At the r2SCANh level, Ta3Nb3AsP5 [Cm] (remark: doubtful: it includes the strain energy of another functional's geometry) shows a mixing enthalpy with respect to Cm TaNbP2 and Cm TaNbAs2 of 6.989 meV per atom. According to DFT (PBEsol), Nb3Ta3As5P [#8] has a mixing enthalpy with respect to Cm TaNbP2 and Cm TaNbAs2 of 4.406 meV per atom.